At the DFT (r2SCAN) level, Y5HfP6 (space group C2/m) shows an unscreened Drude plasma energy of 3.44 eV, a minimum unscreened plasma energy over polarizations of 3.33 eV, a lowest plasmon energy ħω_pl of 0.96 eV, a width of the transparency window above the plasmon of 0.18 eV, a fraction of incident sunlight absorbed by an opaque specimen of 62 % and a visible transmittance T_vis at a film thickness of 10 nm of 37 %.
At the DFT (r2SCAN) level, CaRh2Ga2 (space group P4/nmm) shows an unscreened Drude plasma energy of 3.81 eV, a minimum unscreened plasma energy over polarizations of 2.83 eV, a lowest plasmon energy ħω_pl of 13.20 eV, a LSPR quality factor −ε′/ε″ (λ = 633 nm) of 0.49, a fraction of incident sunlight absorbed by an opaque specimen of 36 % and a visible transmittance T_vis at a film thickness of 10 nm of 28 %.
According to DFT (r2SCAN), ordered Sr0.5Ca0.5Al (space group Amm2) has an unscreened Drude plasma energy of 3.31 eV, a minimum unscreened plasma energy over polarizations of 2.62 eV, a lowest plasmon energy ħω_pl of 10.94 eV, a LSPR quality factor −ε′/ε″ (λ = 633 nm) of 0.20, a fraction of incident sunlight absorbed by an opaque specimen of 47 % and a visible transmittance T_vis at a film thickness of 10 nm of 39 %.
At the DFT (r2SCAN) level, ScZr2Zn2 (space group Cmcm) shows an unscreened Drude plasma energy of 2.50 eV, a minimum unscreened plasma energy over polarizations of 1.69 eV, a lowest plasmon energy ħω_pl of 14.69 eV, a fraction of incident sunlight absorbed by an opaque specimen of 43 %, a visible transmittance T_vis at a film thickness of 10 nm of 20 % and a width of the photon-energy range with hyperbolic dispersion of 0.00 eV.
According to DFT (r2SCAN), LaNi4Sb2 (space group P42/mnm) has an unscreened Drude plasma energy of 2.97 eV, a minimum unscreened plasma energy over polarizations of 2.86 eV, a lowest plasmon energy ħω_pl of 15.19 eV, a LSPR quality factor −ε′/ε″ (λ = 633 nm) of 0.03, a fraction of incident sunlight absorbed by an opaque specimen of 47 % and a visible transmittance T_vis at a film thickness of 10 nm of 31 %.
At the DFT (r2SCAN) level, SrPdPt2Ga4 (space group R-3m) shows an unscreened Drude plasma energy of 5.09 eV, a minimum unscreened plasma energy over polarizations of 2.39 eV, a lowest plasmon energy ħω_pl of 13.65 eV, a LSPR quality factor −ε′/ε″ (λ = 633 nm) of 0.56, a fraction of incident sunlight absorbed by an opaque specimen of 36 % and a visible transmittance T_vis at a film thickness of 10 nm of 37 %.
According to DFT (r2SCAN), La3Ag (space group P4/mmm) has an unscreened Drude plasma energy of 4.32 eV, a minimum unscreened plasma energy over polarizations of 4.13 eV, a lowest plasmon energy ħω_pl of 9.95 eV, a LSPR quality factor −ε′/ε″ (λ = 633 nm) of 0.68, a fraction of incident sunlight absorbed by an opaque specimen of 30 % and a visible transmittance T_vis at a film thickness of 10 nm of 26 %.
At the r²SCAN+rVV10 level, BaPdAuBi2 (space group P21/m) shows an unscreened Drude plasma energy of 3.64 eV, a minimum unscreened plasma energy over polarizations of 2.67 eV, a lowest plasmon energy ħω_pl of 10.79 eV, a fraction of incident sunlight absorbed by an opaque specimen of 45 %, a visible transmittance T_vis at a film thickness of 10 nm of 31 % and a width of the photon-energy range with hyperbolic dispersion of 0.00 eV.